crystal, system, method, remark, result
free-standing (100) film of 4 cation layers cut from body-centred tetragonal (P42/mnm) GaN, "indexed with a = 5.5 Å, b = 5.5 Å, c = 3.2 Å, no adsorbates", r²SCAN+rVV10, not checked against measurements, mean bond length of N bound to 3 cations (at the surface) 1.85 Å; mean Bader charge of N bound to 3 cations (at the surface) -1.57 e; mean bond length of N bound to 4 cations (at the surface) 1.95 Å; mean Bader charge of N bound to 4 cations (at the surface) -1.61 e
a free-standing (112) film of 8 cation layers cut from tetragonal (P42/nmc) ZrO2, "indexed on a 3.6 × 3.6 × 5.2 Å cell, with 1 × (3 O replaced by 2 N) on each face per 37 Å² cell", r²SCAN+rVV10, not checked against measurements; it may have no barrier to the lower form; only metastable, mean bond length of N bound to 3 cations (at the face with the higher vacuum level) 2.14 Å; mean Bader charge of N bound to 3 cations (at the face with the higher vacuum level) -1.75 e; mean bond length of O bound to 3 cations (at the face with the higher vacuum level) 2.12 Å; mean Bader charge of O bound to 3 cations (at the face with the higher vacuum level) -1.32 e; mean bond length of O bound to 4 cations (at the face with the higher vacuum level) 2.25 Å; mean Bader charge of O bound to 4 cations (at the face with the higher vacuum level) -1.36 e
"(10-10)-cut slab of B4 (wurtzite, P63mc) AlN with 2 cationic layers and vacuum on both sides", nothing adsorbed on either face, r²SCAN+rVV10, not checked against measurements; it may have no barrier to the lower form; only metastable, mean bond length of N bound to 3 cations (at the surface) 1.79 Å; mean Bader charge of N bound to 3 cations (at the surface) -2.33 e; mean bond length of N bound to 4 cations (at the surface) 1.89 Å; mean Bader charge of N bound to 4 cations (at the surface) -2.42 e